CdZn3S2Te2 [Cmm2], +1.5% uniaxial strain along [001] by AM05 → CBM effective mass 0.11 m_0
GeSi2 [P3m1], -3% uniaxial strain along [0001] by DFT (PBE) → volume per atom 21.1 Å³ per atom
Sn4C3Ge [Amm2] by PET-MAD-S 1.6 (machine-learned potential) → frequency of the lowest Γ-point optical mode (negative values denote imaginary frequencies) 54.67 cm-1
TaNbTe8 [P422] by PET-OMat-S (machine-learned potential) → volume per atom 30.0 Å³ per atom
Ru2Co [P-3m1] by DFT (PBE) → unit-cell parameter a 2.654 Å, unit-cell parameter c 6.370 Å, density 11.16 g cm⁻³, ⟨dNN⟩ 2.598 Å
ordered Cd0.5Zn0.5S [P3m1] by DFT (PBEsol) → orientationally averaged effective hole mass (harmonic average) 0.366 m_0
ordered GaP0.5As0.5 [Cm], -1.5% [100] uniaxial strain by WC → strain energy Es 1.818 meV/atom, uniaxial tensile stress (negative in compression) -1.774 GPa
In4Al4N5P3 [Pm] by DFT (PBE) → volume per atom 16.7 Å³ per atom